Simulation summary

[r²SCAN] NaSi2N3 (space group P31): calculated lowest direct bandgap = 4.74 eV
[r²SCAN+rVV10] cubic Mo(110)/hexagonal Hf(0001) junction: interfacial work of separation = 4.75 J m-2, shortest nearest-neighbor distance across the interface = 2.61 angstrom, ΔΦ (Mo relative to Hf) = -0.0121 eV
[r²SCAN+rVV10] monolayer SnO on TaSe2: rigid work of separation = 0.247 J m-2, sheet-to-surface distance = 3.53 angstrom, contact work function = 5.61 eV, vacuum-level shift ΔE_vac upon sheet adsorption = -0.415 eV
[GGA-PBEsol] Cu2Mg9S10 (space group P-3m1, No. 164): bulk modulus B = 81 GPa
[r²SCAN+rVV10 with HSE06 band edges] cubic CaF2(110) with a cubic FeCo(110) overlayer (remark: this method failed a lab check: a barrier's change between two metals on one substrate): ΦBn = 3.36 eV, ΦBp = 6.13 eV
[r²SCAN+rVV10] rhombohedral Sr3P2O8(0001)/rhombohedral Ba3P2O8(0001) junction: interfacial work of separation = 1.33 J m-2, shortest nearest-neighbor distance across the interface = 2.75 angstrom, interfacial dipole shift = 0.192 eV
[r²SCAN+rVV10] Ca2O6PbTi (space group Pmn2_1, No. 31), partner: Ag(001): interfacial adhesion work W_adh with Ag(001) at the r²SCAN+rVV10 level = 1.55 J m-2
[r²SCAN+rVV10 with HSE06 band edges] cubic Gd2Ti2O7(100)/tetragonal HfGeO4(001) heterojunction (remark: 4f levels left out): valence band lineup (Gd2Ti2O7 measured from HfGeO4) = -0.491 eV, conduction band lineup (Gd2Ti2O7 measured from HfGeO4) = -2.24 eV
[r²SCAN+rVV10 with HSE06 band edges] 2D heterostructure MoTe2/phosphorene (remark: this method failed a lab check: barrier for holes): valence band lineup (phosphorene measured from MoTe2) = -0.234 eV
[r²SCAN+rVV10 with HSE06 band edges] rhombohedral AlF3(01-12)/rhombohedral Bi2Se3(0001) heterojunction: valence band lineup (AlF3 measured from Bi2Se3) = -7.58 eV, conduction band lineup (AlF3 measured from Bi2Se3) = 2.94 eV
[a dielectric-dependent hybrid + SOC] NaSbO3/PbGeO3 on NaSbO3(001) (remark: this method failed a lab check: barrier for electrons): conduction band lineup (PbGeO3 measured from NaSbO3) = -1.22 eV
[r²SCAN+rVV10 with HSE06 band edges] cubic ZnS(110)/rhombohedral KHoS2(10-11) heterojunction (remark: 4f levels left out): valence band lineup (ZnS measured from KHoS2) = -0.0576 eV, conduction band lineup (ZnS measured from KHoS2) = 0.166 eV
[r²SCAN+rVV10] cubic MgO(100)/orthorhombic Nd2S3(101) junction: interfacial work of separation = 0.432 J m-2, shortest nearest-neighbor distance across the interface = 2.64 angstrom, interfacial dipole shift = -0.571 eV
[r²SCAN+rVV10 with HSE06 band edges] rhombohedral LaAlO3(0001)/InSe(0001) [P6_3/mmc] heterojunction: valence band lineup (LaAlO3 measured from InSe) = -1.46 eV, conduction band lineup (LaAlO3 measured from InSe) = 2.66 eV
[HSE06 with r²SCAN's spin-orbit shift] 2D heterostructure PtO2/HfSeS: calculated band gap Eg of HfSeS = 1.41 eV, calculated band gap Eg of PtO2 = 3.43 eV
[r²SCAN+rVV10 with HSE06 band edges] orthorhombic Ca3GeO(110)/hexagonal MoSe2(0001) heterojunction: valence band lineup (Ca3GeO measured from MoSe2) = 1.17 eV, conduction band lineup (Ca3GeO measured from MoSe2) = 0.380 eV
[r²SCAN] YGe/Si(110) interface: interface energy per unit area = -0.148 J m-2
[a dielectric-dependent hybrid + SOC] interface of KNbO3 with CaSnO3, coherently strained to (001)-oriented SrTiO3: valence band lineup (KNbO3 measured from CaSnO3) = 0.681 eV, calculated band gap Eg of KNbO3 = 2.98 eV, calculated band gap Eg of CaSnO3 = 5.19 eV
[r²SCAN+rVV10 with HSE06 band edges] hexagonal ZnO(11-20)/orthorhombic Bi2Al4O9(100) heterojunction, coincidence cell 2: valence band lineup (ZnO measured from Bi2Al4O9) = 0.596 eV, conduction band lineup (ZnO measured from Bi2Al4O9) = -0.742 eV
[r²SCAN+rVV10 with HSE06 band edges] cubic K2SiF6(111)/orthorhombic BiNbO4(010) heterojunction: valence band lineup (K2SiF6 measured from BiNbO4) = -3.36 eV, conduction band lineup (K2SiF6 measured from BiNbO4) = 2.70 eV
[r²SCAN] NiAl/InAs(100) interface: interface energy per unit area = 1.19 J m-2
[GGA-PBEsol] B8C4Mo4ScTi3V4 (space group Amm2, No. 38): shear modulus G = 182 GPa, Young's modulus E = 448 GPa
[r²SCAN with HSE06 band edges] Ga/GaP(110) interface (remark: this method failed a lab check: a barrier's change between two contacts on one III–V crystal; this method failed a lab check: a barrier's change between two nitrides or other such compounds on Si or Ge): ΦBn = 1.44 eV, ΦBp = 0.797 eV
[HSE06 + SOC] interface of InxGa1−xSb (x = 0.25) with AlxGa1−xSb (x = 0.125), coherently strained to (001)-oriented GaSb: conduction band lineup (Al0.125Ga0.875Sb measured from In0.25Ga0.75Sb) = 0.179 eV, valence band lineup (In0.25Ga0.75Sb measured from Al0.125Ga0.875Sb) = 0.138 eV, calculated band gap Eg of In0.25Ga0.75Sb = 0.400 eV, calculated band gap Eg of Al0.125Ga0.875Sb = 0.716 eV
[a dielectric-dependent hybrid + SOC] interface of β-(AlxGa1−x)2O3 (x = 0.25) with β-AlGaO3, coherently strained to (001)-oriented β-AlGaO3 (remark: this method failed a lab check: barrier for holes): valence band lineup (β-Al0.5Ga1.5O3 measured from β-AlGaO3) = 0.157 eV
[r²SCAN] (102) In2P4SnZn surface (space group I-42m, No. 121): ionization potential (IP) = 5.37 eV
[r²SCAN+rVV10] monoclinic Ni3Sn4(001)/cubic CaS(100) junction (remark: this method failed a lab check: work of separation): interfacial work of separation = 0.726 J m-2
[r²SCAN+rVV10] NaSc6Bi3 (space group P4mm): heat of formation = -0.47 eV/atom
[r²SCAN+rVV10] Fm-3m ScSb(100) on P-4m2 InGaP2(100) [zincblende (110)] (remark: this method failed a lab check: work of separation): interfacial work of separation = 0.659 J m-2
[G0W0@r²SCAN (with r²SCAN's spin-orbit coupling added)] Bi2Ca4O9 (space group P-3c1, No. 165): calculated Eg^dir (G0W0+SOC) = 3.69 eV, calculated G0W0+SOC direct–fundamental gap difference = 0.07 eV
[r²SCAN] B6Re2Ti5 (space group Cmmm, No. 65): heat of formation = -0.93 eV/atom
[r²SCAN+rVV10] rhombohedral PtCoO2(0001)/rhombohedral Al2O3(0001) junction (remark: this method failed a lab check: work of separation): interfacial work of separation = 2.26 J m-2